Calculated properties

HSE06 predicts that In4N2AsSb (space group Pmm2) has a density of states within about 0.4 eV of the Fermi level of 0.142 states/eV per atom.
PBEsol gives the Ta2NbWC3(11-20) surface (space group R3m) (6.2 Å film) a work function of 4.06 eV.
PBEsol gives a neutral Ir vacancy (next to 3 Bi and 6 Y) in YIrBi (space group P31m) (27-atom cell) a density of states within about 0.4 eV of the Fermi level of 0.460 states/eV per atom.
PBEsol predicts that ZrAuCuNi3 (space group R3m) has an energy of mixing from ZrAuCu4 and ZrAuNi4 in the F-43m structure of -2.717 meV/atom.
r2SCAN+D3(BJ) predicts that a neutral Ag vacancy in Rb2AgAuH6 (space group I4/mmm) (40-atom cell) has a net spin moment of the cell of 1 μB and a largest spin moment on one atom of 0.138 μB.
rMS-RPBEl gives a neutral Zn vacancy (next to 3 Si) in Ca2Zn2SiGe (space group P-6m2) (24-atom cell, from the pure elements) (remark: doubtful: it includes the strain energy of another functional's geometry) a defect formation energy of 1.38 eV.
r2SCAN gives a neutral Mn-on-Y antisite in BaYMnS4 (space group P2_1/m) (28-atom cell) a density of states within about 0.4 eV of the Fermi level of 0.262 states/eV per atom, a spin polarisation near the Fermi level of 95.92 %, a net spin moment of the cell of 20 μB and a largest spin moment on one atom of 4.253 μB.
r2SCAN+D3(BJ) gives substitutional Cu on the Ag site (5-fold site) in Ag6SiSO8 (space group I4_1/amd) (1 in 12) a computed widest gap near the Fermi level of 0.939 eV and a computed gap between filled and empty levels of 0.360 eV.